DFT results

low-density non-crystalline InGaZnO4 (mass density 5.24 g/cm³), In atom (bonded to 4 O at 2.00 to 2.14 Å), quenched structure 7, no defects by HSE06 on r²SCAN geometries (remark: such values missed their lab check, which had only other elements; a learned potential made the glass) → ¹¹⁵In quadrupolar coupling constant C_Q 302 MHz
a-In–Ga–Zn–O with cation ratio In:Ga:Zn = 10:1:1, In atom (bonded to 5 O; to 6 O without the defect; 2.28 Å from the defect) at an O vacancy (charge +2; the missing O was bonded to 3 In; nearest metals In at 2.3 Å, In at 2.3 Å, In at 2.5 Å, In at 3.1 Å and In at 3.2 Å) by HSE06 on r²SCAN geometries (remark: such values missed their lab check, which had only other elements; a learned potential made the glass) → ¹¹⁵In quadrupolar coupling constant C_Q 380 MHz
amorphous form of In2O3, In atom (bonded to 6 O at 2.09 to 2.31 Å), quenched structure 3, no defects by r2SCAN (remark: such values missed their lab check, which had only other elements; a learned potential made the glass) → ¹¹⁵In quadrupolar coupling constant C_Q 141 MHz, asymmetry η_Q of the quadrupole coupling tensor 0.79
a-In–Ga–Zn–O with cation ratio In:Ga:Zn = 2:2:1, In atom (bonded to 6 O at 2.10 to 2.57 Å), quenched structure 8, no defects by r2SCAN (remark: such values missed their lab check, which had only other elements; a learned potential made the glass) → ¹¹⁵In quadrupolar coupling constant C_Q -173 MHz, asymmetry η_Q of the quadrupole coupling tensor 0.87
amorphous In-Ga oxide (In:Ga = 3:1), In atom (bonded to 5 O at 2.09 to 2.25 Å), defect-free, quenched sample 1 by r2SCAN (remark: such values missed their lab check, which had only other elements; a learned potential made the glass) → ¹¹⁵In quadrupolar coupling constant C_Q 175 MHz, asymmetry η_Q of the quadrupole coupling tensor 0.62
a-In–Ga–Zn–O with cation ratio In:Ga:Zn = 3:1:2, In atom (bonded to 5 O; to 6 O without the defect; 3.68 Å from the defect) at interstitial H (charge -1; as a hydroxyl; nearest metals Zn at 2.3 Å, Zn at 2.5 Å, In at 2.6 Å, In at 2.6 Å and In at 2.9 Å) by LAK on r²SCAN geometries (remark: such values missed their lab check, which had only other elements; a learned potential made the glass; it may ionize in a larger cell; metals trap two of the electrons, and in HSE06 such forms are almost never as stable as charge +1) → ¹¹⁵In quadrupolar coupling constant C_Q 192 MHz
amorphous ternary oxide containing indium and zinc in a mole ratio of 5 to 1, In atom (bonded to 4 O; to 5 O without the defect; 3.55 Å from the defect) at interstitial H (charge -1; as a hydroxyl; nearest metals Zn at 2.4 Å, Zn at 2.5 Å, In at 2.7 Å, In at 2.7 Å and In at 3.5 Å) by HSE06 on r²SCAN geometries (remark: such values missed their lab check, which had only other elements; a learned potential made the glass; it may ionize in a larger cell; metals trap two of the electrons, and in HSE06 such forms are almost never as stable as charge +1; includes a lasting rearrangement of the glass) → ¹¹⁵In quadrupolar coupling constant C_Q -335 MHz
a-In–Ga–Zn–O with cation ratio In:Ga:Zn = 1:3:6, In atom (bonded to 5 O; 3.83 Å from the defect) at an O vacancy (charge 0; the missing O was bonded to 2 Ga and 1 Zn; nearest metals Ga at 1.3 Å, Ga at 1.3 Å, Zn at 3.0 Å, Zn at 3.0 Å and Zn at 3.5 Å) by HSE06 on r²SCAN geometries (remark: such values missed their lab check, which had only other elements; a learned potential made the glass; includes a lasting rearrangement of the glass) → ¹¹⁵In quadrupolar coupling constant C_Q 194 MHz